First-principles data

SnHf₂O₅ (C2/c)
functional: HSE06
volume: 13 Å³/atom